Computed values

Compound, Case, Functional, Remark, Result
"Mo (110), bare", "reaction HfCl4 → HfCl3* + Cl* at a full inhibitor layer of butanal (bound by butanal → C4H7O* + ½ H2; 5.9 per nm²), 1.54 nm² of surface per supercell", r2SCAN+rVV10, "not checked against measurements; a product has no bond to the surface, and might desorb; includes a rearrangement of the surface", "reaction energy before product desorption, relative to the separated reactants -0.85 eV"
hydroxylated m-HfO2(-111) with terminal and bridging OH coverages of 2.3 and 2.3 nm⁻², "C atom (bonded to H, O and C, and to O of the surface) of intact adsorbed butanal, adsorbate coverage of 0.76 per nm²", PBEsol ΔSCF on r2SCAN+rVV10 geometries, not checked against measurements; a bond of the surface opens, "core-level C 1s binding-energy shift (relative to C bonded to H, O and C in gaseous butanal) -1.38 eV"
one added water molecule (whole or as two hydroxyls) in amorphous In2O3, "Fermi level at the conduction band minimum, against water vapour", DD-PBE0, "a learned potential made the glass; not checked against measurements, and a related check on crystals missed; without dispersion", "standard deviation over sites beside voids of the formation energy (charge 0, as two hydroxyls) 0.29 eV; standard deviation over sites beside voids of the formation energy (charge 0, as a whole molecule) 0.25 eV"
bare (110)-oriented tantalum surface, "ordered monolayer of the phosphonic acid C6H7O3P (R-PO(OH)2 → RPO3H* + ½ H2, R = phenyl)", rev-vdW-DF2, "not checked against measurements; a small difference, which magnifies errors; at one density or more, a proton has passed between the heads, so the equation gives their average form", ΔE_rxn per additional molecule for a coverage change from 4.35 to 5.21 nm⁻² (exothermic if negative) -1.7 eV